DFT results

[r2SCAN + transition-state theory with r2SCAN vibrations] iridium monosilicide (Pnma, No. 62), stoichiometric compound (remark: this method missed its lab check on diffusion in compounds; the perfect crystal would probably distort at 0 K; a lower path may exist; the crystal distorts easily, so it may depend on the cell; may not be converged with the cell's size): frequency factor D0 for net mass transport of complete formula units along [001], not tracer diffusion = 0.006 cm²/s